Simulation summary

Q: What does HSE06 hybrid DFT give for the N_{O}-C_{O} complex in orthorhombic HfO2 (space group Pca21) (charge 0, spin 1/2, on the O site with 4 Hf at a mean 2.18 Å and the O site with 4 Hf at a mean 2.18 Å, about C1 symmetry, nucleus: N with 1 C at 1.45 Å and 4 Hf at 2.13 to 2.53 Å, part of the defect, 1.45 Å from the atom with the most spin) (remark: the electron may be partly the host's own)?
A: The ¹⁴N principal hyperfine coupling constant (smallest in magnitude) is -4.70 MHz, the intermediate-magnitude principal value of the ¹⁴N hyperfine tensor is -4.83 MHz, the largest-magnitude principal component of the nitrogen-14 hyperfine interaction is 18.2 MHz and the core contribution to A_iso(¹⁴N) is -7.14 MHz.

Task: estimate the r2SCAN on r2SCAN+rVV10 geometries result for a Cl atom (in Cl3Si; bonded to Si; one of 3 alike) of reacted SiCl4 (split into Cl3Si (on O) and CH3Cl (with CH3 from the slab, with no bond to the surface)) on α-cristobalite SiO2(101) slab carrying 4.9 OCH3 per nm² of surface (adsorbed at a surface density of 0.61 × 10¹⁴ per cm²) (remark: other products may be lower).
Answer: ground-state Bader charge of Cl -0.73 e, Cl Bader charge (core-hole state, incl. hole charge) 0.04 e, increase in the adsorbate's Bader electron population with the core hole (an overestimate of the charge transfer) 0.07 and highest minus lowest initial-state Cl 2p3/2 core-level shift (CLS) among like atoms 0.09 eV